orthorhombic TiNbWRu (Pmmm) | DFT (r2SCAN) | lattice parameter a: 3.148 Å | b-axis lattice constant: 4.432 Å | lattice constant c: 4.506 Å
hexagonal Mn3Fe3Ge2 (P-6m2), arsenic on the germanium site (site 1 of 2), 1 in every 6 substituted | DFT (r2SCAN) | lattice parameter a: 5.356 Å | lattice constant c: 4.284 Å | ⟨dNN⟩ (dopant site, 12-fold coordination): 2.700 Å | change in average atomic volume: 1.942 %
NaInSi2O6 (C2/c), B substituting for Si, 1 in 8 | hybrid DFT (HSE06) | lattice parameter a: 9.921 Å | b-axis lattice constant: 9.166 Å | lattice constant c: 5.336 Å | ⟨dNN⟩ (dopant site, 4-fold coordination): 1.482 Å | change in average atomic volume: -1.312 %
YAu2Si2 (I4/mmm), Ge substituting for Si, 1 in 10 | DFT (r2SCAN) | lattice parameter a: 4.266 Å | lattice constant c: 10.18 Å | ⟨dNN⟩ (dopant site, 5-fold coordination): 2.586 Å | change in average atomic volume: 0.741 %